Simulation summary

r2SCAN with HSE06 band edges run on silver beryllium tin sulfide (Ag2BeSnS4) in I-4, antisite Be on the Sn sublattice, in the growth that favours it most (remark: further charges may be stable) finished: formation energy with Fermi level in mid gap = 1.51 eV
r2SCAN with HSE06 band edges run on ordered BeTe0.75Se0.25 in P-4m2, vanadium substitutional on Be, site 2g at 0 0.5 0.61, in the growth that favours it most finished: formation energy with Fermi level in mid gap = 1.18 eV
r2SCAN+rVV10 with HSE06 band edges run on CaB5O8(OH)·H2O in P21/c, O vacancy, site 4e at 0.39 0.67 0.28, in the growth that favours it most (remark: further charges may be stable) finished: formation energy with Fermi level in mid gap = 3.69 eV
r2SCAN+rVV10 with HSE06 band edges run on ScSbSe3 in R3m, antisite Se on the Sb sublattice, in the growth that favours it most (remark: further charges may be stable) finished: formation energy with Fermi level in mid gap = -0.54 eV